Calculated properties

polar orthorhombic (Pca21) HfO2 with La on 6.25% of the cation sites and compensating vacancies on 1.56% of the O sites, clamped to the polar phase's (111) plane at -3% biaxial strain, in its own lowest orientation, one quasi-random Hf30La2O63 cell / r²SCAN+rVV10 / effective coordination number of La 6.9 / mean bond length of La 2.386 Å / effective coordination number of Hf 6.6 / mean bond length of Hf 2.107 Å / effective coordination number of O 3.3 / mean bond length of O 2.112 Å